{"compound": "Mg11Ir4In9", "space_group": "Cmmm", "system": "193Ir Mössbauer spectrum", "method": "DFT-r2SCAN", "quadrupole splitting (Ir) [mm/s]": -0.53, "field gradient Vzz (Ir) [×10²¹ V/m²]": -3.44, "field gradient's asymmetry (Ir)": 0.15}
{"compound": "Au₅CuBa₁₂", "space_group": "C2/m, no. 12", "method": "r²SCAN+rVV10", "field gradient Vzz (Cu) [×10²¹ V/m²]": 0.26, "field gradient's asymmetry (Cu)": 0.19, "quadrupole coupling size (Cu) [MHz]": 1.36, "highest NQR line (Cu) [MHz]": 0.683}
{"compound": "NaCl-type NpN", "expt.": "density 14.1 g/cm³ (NaCl type)", "method": "DFT-r2SCAN", "cohesive energy [eV/atom]": 6.15, "states at Fermi level [per eV per atom]": 0.61, "unenhanced Sommerfeld coefficient [mJ/(mol K²)]": 2.86, "density [g/cm³]": 13.43}
{"compound": "AuPd₅Y₂", "space_group": "Pbam, no. 55", "system": "197Au Mössbauer spectrum", "method": "DFT-r2SCAN", "quadrupole splitting (Au) [mm/s]": -1.91, "field gradient Vzz (Au) [×10²¹ V/m²]": -18.0, "field gradient's asymmetry (Au)": 0.12}
{"compound": "La3Pd2Pt2Ge4", "space_group": "Immm", "method": "DFT-r2SCAN", "field gradient's asymmetry (Pd)": 0.09, "field gradient Vzz (Pt) [×10²¹ V/m²]": 35.2, "field gradient's asymmetry (Pt)": 0.46}
{"compound": "PtRh", "space_group": "P4/mmm, no. 123", "method": "DFT-r2SCAN", "field gradient Vzz (Rh) [×10²¹ V/m²]": -0.23, "field gradient Vzz (Pt) [×10²¹ V/m²]": 0.90, "field gradient's asymmetry (Pt)": 0.00}
{"compound": "Sn₂MgO₃", "space_group": "Pnma, no. 62", "method": "r²SCAN + spin-orbit coupling", "undoped Seebeck coefficient (c, 600 K) [μV/K]": -145}
{"compound": "SrFeAuP", "space_group": "P4/nmm", "method": "DFT-r2SCAN", "Neel temperature [K]": 277, "slowest magnon speed [km/s]": 17}
{"compound": "SnK₄O₄", "space_group": "P1̄, no. 2", "system": "Cl_O, Wyckoff position 2i (0.13, 0.66, 0.58), at the chemical potential limit that most favours the defect", "method": "r²SCAN with HSE06 band edges", "formation energy with Fermi level at valence band top (charge +1) [eV]": -0.89, "formation energy with Fermi level at valence band top (charge 0) [eV]": 2.15}
{"compound": "HfAuBa₂Te₅", "space_group": "Cmc2₁, no. 36", "system": "197Au Mössbauer spectrum", "method": "r²SCAN+rVV10", "quadrupole splitting (Au) [mm/s]": 3.15, "field gradient Vzz (Au) [×10²¹ V/m²]": 28.2, "field gradient's asymmetry (Au)": 0.57}
{"compound": "ordered Hf₀.₅Ti₀.₅I₃", "space_group": "C2/m, no. 12", "method": "r²SCAN + spin-orbit coupling", "magnetic anisotropy constant [MJ/m³]": 0.0039, "magnetic anisotropy energy [meV per magnetic atom]": 0.0075}
{"compound": "MnLaSi₂", "space_group": "Pnma, no. 62", "method": "r²SCAN + spin-orbit coupling", "magnetic anisotropy constant [MJ/m³]": 0.11, "magnetic anisotropy energy [meV per magnetic atom]": 0.053}
{"compound": "PdP2", "space_group": "C2/c", "system": "holes", "method": "HSE06 + spin-orbit coupling", "Seebeck coefficient at 900 K (doping 1e+18 per cm³) [μV/K]": 453, "Seebeck coefficient at 900 K (doping 1e+19 per cm³) [μV/K]": 532, "Seebeck coefficient at 900 K (doping 1e+20 per cm³) [μV/K]": 338, "Seebeck coefficient at 900 K (doping 1e+21 per cm³) [μV/K]": 147}
{"compound": "BaBi2Nb2O9", "space_group": "I4/mmm", "system": "electrons", "method": "HSE06 + spin-orbit coupling", "highest power factor over relaxation time (300 K) [×10¹⁰ W/(m K² s)]": 11, "highest power factor over relaxation time (600 K) [×10¹⁰ W/(m K² s)]": 31, "highest power factor over relaxation time (900 K) [×10¹⁰ W/(m K² s)]": 49}
{"compound": "IrZr₂As", "space_group": "P2₁/m, no. 11", "system": "193Ir Mössbauer spectrum", "method": "DFT-r2SCAN", "quadrupole splitting (Ir) [mm/s]": -2.69, "field gradient Vzz (Ir) [×10²¹ V/m²]": -16.2, "field gradient's asymmetry (Ir)": 0.70}
{"compound": "Pbcn W₂C (010)/R3̄c AlF₃ (011̄2)", "method": "r²SCAN+rVV10 with HSE06 band edges", "remark": "this method failed a lab check: a barrier's change between two metals on one substrate", "electron barrier [eV]": 3.13, "hole barrier [eV]": 7.62}
{"compound": "PtRhMg₄Ge₂", "space_group": "P6̄m2, no. 187", "method": "DFT-r2SCAN", "field gradient Vzz (Pt) [×10²¹ V/m²]": 10.4, "field gradient's asymmetry (Pt)": 0.00}
{"compound": "FeNb₂P", "space_group": "P2₁/m, no. 11", "method": "r²SCAN + spin-orbit coupling", "orbital moments (spins along [−0.65 −0.23 1], Fe) [μB]": 0.062, "orbital moments (spins along [1 −0.17 0.48], Fe) [μB]": 0.055}
{"compound": "Cr₃Mg₂YS₈", "space_group": "R3̄m, no. 166", "method": "r²SCAN + spin-orbit coupling", "orbital moments (spins along c, Cr) [μB]": -0.017, "orbital moments (spins along a, Cr) [μB]": -0.017}
{"compound": "Ca₅Si₂P", "space_group": "I4/mcm, no. 140", "method": "DFT-r2SCAN", "theoretical least direct gap [eV]": 0.47}
{"compound": "UY₃Tl₃Se₈", "space_group": "R3̄m, no. 166", "method": "r²SCAN+rVV10", "band centre from the valence band top (filled shells, U 5f) [eV]": -0.63, "electrons per atom (filled shells, Se 4p)": 4.6, "band centre from the valence band top (filled shells, Se 4p) [eV]": -2.43}
{"compound": "CdCu₂GeTe₂Se₂", "space_group": "Fmm2, no. 42", "method": "GW (G0W0 from HSE06)", "theoretical band gap [eV]": 0.86}
{"compound": "Ta(110) on LaScO3(010) (orthorhombic perovskite structure)", "method": "r²SCAN+rVV10", "spacing [Å]": 1.39}
{"compound": "Si", "system": "Asᵢ", "method": "DD-RSH-CAM", "transition level above valence band (+1/0) [eV]": 0.46, "transition level below conduction band (+1/0) [eV]": 0.62, "transition level above valence band (0/-1) [eV]": 0.85, "transition level below conduction band (0/-1) [eV]": 0.24}
{"compound": "NdCu3Fe4O12", "space_group": "Im-3", "system": "at 300 K", "method": "r²SCAN+U", "frequency below which heat is carried in 100 nm grains (50%) [cm-1]": 91, "frequency below which heat is carried in 100 nm grains (90%) [cm-1]": 263}
{"compound": "AuCuMnCr", "space_group": "I4̄m2, no. 119", "method": "r²SCAN + spin-orbit coupling", "orbital moments (spins along c, Mn) [μB]": 0.009, "orbital moments (spins along a, Cr) [μB]": -0.014, "orbital moments (spins along a, Mn) [μB]": 0.006}
{"compound": "ordered AlAs₀.₅P₀.₅", "space_group": "P4̄m2, no. 115", "method": "DFT-r2SCAN", "rms displacement along one axis at 0 K (Al) [Å]": 0.051, "rms displacement along one axis at 0 K (As) [Å]": 0.040, "rms displacement along one axis at 0 K (P) [Å]": 0.048}
{"compound": "Pt₅Ir₄Rh₄", "space_group": "I4/m, no. 87", "method": "DFT-r2SCAN", "field gradient's asymmetry (Rh)": 0.16, "field gradient Vzz (Ir) [×10²¹ V/m²]": -0.97, "field gradient's asymmetry (Ir)": 0.53, "quadrupole coupling size (Ir) [MHz]": 19.1, "highest NQR line (Ir) [MHz]": 10.0}
{"compound": "UPTe", "space_group": "I4/mmm", "method": "DFT-r2SCAN", "remark": "has imaginary modes; without LO-TO splitting", "highest zone-center phonon [cm-1]": 325}
{"compound": "HfZrO4", "space_group": "P-4m2", "system": "interstitial Hf, in the growth that favours it most", "method": "r²SCAN with HSE06 band edges", "remark": "further charges may be stable", "formation energy with Fermi level at valence band top (charge +3) [eV]": -8.37, "formation energy with Fermi level at valence band top (charge +1) [eV]": -0.62, "formation energy with Fermi level at valence band top (charge 0) [eV]": 3.81}
{"compound": "BiSr₃N", "space_group": "Pm3̄m, no. 221", "system": "Nᵢ", "method": "DFT-HSE06", "transition level above valence band (+1/0) [eV]": 0.49, "transition level below conduction band (+1/0) [eV]": 0.43, "transition level above valence band (0/-1) [eV]": 0.72, "transition level below conduction band (0/-1) [eV]": 0.20}
{"compound": "NaFe(SO4)2", "space_group": "C2/m", "method": "r²SCAN + spin-orbit coupling", "orbital moments (spins along [0.65 −0.20 1], Fe) [μB]": 0.016, "orbital moments (spins along [1 −0.88 −0.92], Fe) [μB]": 0.015}